First-principles data

optPBE-vdW run on tetradymite-type Sb2SeTe2 (space group R-3m), +6.75% shear strain between [1-100] and [0001] finished: lowest zone-center optical phonon frequency (negative if imaginary) = 40.49 1/cm
r2SCAN meta-GGA run on Sc₄ZrCu intermetallic (space group P4/mmm, No. 123) finished: formation energy from the elements = -0.1 eV/atom
r2SCAN meta-GGA run on yttrium cobalt germanide (YCo₂Ge₂) (space group I4/mmm, No. 139) finished: c-axis resistivity–mean free path product = 10.34 10⁻¹⁶ Ω m²
r2SCAN meta-GGA run on Nb₄CN₃ (space group P2/m, No. 10) finished: cell parameter a = 5.195 angstrom, b lattice parameter = 3.004 angstrom, c lattice constant = 5.520 angstrom, density = 8.206 g/cm³, mean nearest-neighbour (NN) spacing = 2.207 angstrom, lattice parameter β (conventional cell) = 90.02 °
HSE06 hybrid DFT run on Au₃SbSe₄ (space group I-42m, No. 121) finished: formation energy from the elements = 0.0 eV/atom
OFR2 run on barium cadmium copper arsenide (BaCdCuAs₂) (space group I-4m2, No. 119) finished: mean atomic volume = 23 Å³ per atom
r2SCAN meta-GGA run on Sn₂Si₃Ge₅ (space group R3m, No. 160), +0.75% shear strain between [0001] and [1-100] finished: mean nearest-neighbour (NN) spacing = 2.443 angstrom, minimum first-shell coordination distance d_min of Ge = 2.386 angstrom, longest Ge–neighbour distance in the first coordination sphere = 2.650 angstrom
AM05 run on Ba2SrLa4O9 (space group R3) finished: computed VBM–CBM gap = 3.1 eV
DFT (PBEsol) run on Ta2O5 (space group Pmmn), -2% biaxial strain in the (001) plane finished: lowest zone-center optical phonon frequency (negative if imaginary) = 20.23 1/cm, lattice thermal conductivity (κ_xx + κ_yy + κ_zz)/3 at 300 K = 7.220 W/(m K), Tr(κ_L)/3 at 300 K with zero isotopic mass variance = 7.225 W/(m K); vs measured: Ta2O5 (phase not stated): thermal conductivity = 0.2 W/(m K) (thin film coating, photothermal displacement)
r2SCAN meta-GGA run on ScInAl2N4 (space group P-4m2) finished: mean atomic volume = 13 Å³ per atom
PET-OMat-S (machine-learned potential) run on CaYIr₄ intermetallic (space group F-43m, No. 216) (remark: without LO-TO splitting) finished: highest optical phonon frequency at Γ = 221 1/cm
HSE06 hybrid DFT run on HfWSe₂Te₂ (space group P-6m2, No. 187), on the lattice of VWSe2Te2 finished: electronic DOS in a window of about ±0.2 eV centered on the Fermi energy = 0.460 states/eV per atom
DD-r²SCANH run on HfZr2SiC4 (space group P3m1), -0.75% biaxial strain in the (11-20) plane finished: computed VBM–CBM gap = 1.3 eV
PET-OMAD-S (machine-learned potential) run on Rb4Au4Se3S (space group Imm2) finished: mean atomic volume = 31 Å³ per atom
DFT (PBEsol) run on SrMgC₂O₆ (space group R-3, No. 148), +2% biaxial strain in the (0001) plane, other dimensions held (remark: without LO-TO splitting) finished: highest optical phonon frequency at Γ = 1413 1/cm
PET-OMat-S (machine-learned potential) run on chromium nickel selenide (CrNiSe₂) (space group P-31m, No. 162) (remark: not the ground state) finished: compression modulus = 85 GPa